DFT-PBE gives orthorhombic HFeSe$_2$ (Pnma) a calculated bandgap of 0.0 eV.
HSEsol predicts that a hexagonal sodium beryllium arsenide NaBeAs(11$\bar{2}$0) slab (P6$_3$/mmc) (7.6 Å film) has an ionization potential (IP) of 5.0 eV.
r2SCAN+rVV10 predicts that a tetragonal Fe-Co compound Fe$_4$Co(001) slab (I4/mmm) (21.1 Å film) has a work function Φ of 3.9 eV.
r2SCAN+rVV10 predicts that a free-standing 2D crystal of monoclinic ordered PtS$_{0.5}$Se$_{1.5}$ (P2/m) (1 layer) has a calculated bandgap of 0.4 eV.
WC gives an orthorhombic titanium silicide TiSi(010) slab (Cmmm) (8.3 Å film) a D(E) averaged from about 0.2 eV below to about 0.2 eV above E$_F$ of 0.868 states/eV per atom.
DFT-PBEsol gives Ga incorporated on the Sn sublattice in cubic ordered Sn$_{0.5}$Ge$_{0.5}$ (F$\bar{4}$3m) (1 in 16) a substitutional energy of 0.0 eV.
DFT-PBEsol gives a neutral Se monovacancy in tetragonal aluminum vanadium selenide AlVSe$_4$ (I$\bar{4}$) (30-atom cell) a mean radial displacement of the defect's first coordination shell (positive outward) of -0.313 Å and a maximum host-atom displacement of 0.704 Å.
PBEsol+D3 gives monoclinic indium aluminum gallium nitride In$_2$AlGaN$_4$ (Pm) a calculated bandgap of 0.8 eV.